Calculated properties

MgRh2Ir (101) (Imm2, no. 44); RPA, on RPBE's structures; CO adsorption energy E_ads calculated within the random-phase approximation (RPA) -1.67 eV
ordered Sr0.5Ca0.5Ga2O4 (Imm2, no. 44); HSE06; calculated minimum direct band gap 4.75 eV; bandgap calculated with spin–orbit coupling (SOC) 4.75 eV; mass density 4.65 g/cm3; formation energy with respect to competing phases 17 meV per atom
Sr2NbO3N (Cmcm); r2SCAN; mass density 5.29 g/cm3; formation energy with respect to competing phases -22 meV per atom; energy of cohesion 6.02 eV/atom
Mg2Si (Fm-3m); HSE06 with spin-orbit coupling where it matters, at 300 K; hole density-of-states effective mass (HSE06) 1.43 mₑ
CaCo2Si3 (Cmcm), (100) surface, no spin; r2SCAN; E_vac − EF 3.09 eV
LaP7 (P21/c, no. 14); HSE06; calculated Eg 1.41 eV
Sb2AsTe (11-20) (R-3m, no. 166); r²SCAN+rVV10; E_vac − EF 4.36 eV
AgAsO3 (P-1); derived from a search for surface states (r²SCAN+rVV10); semi-local surface gap normalised to the bulk value, Eg,surf/Eg,bulk 95 %